Computed values

Ti4C2SSe (space group P-6m2), (11-20) surface, 4.8 Å film by r2SCAN meta-GGA (remark: doubtful) → density of states within about 0.2 eV of the Fermi level 0.384 states/eV per atom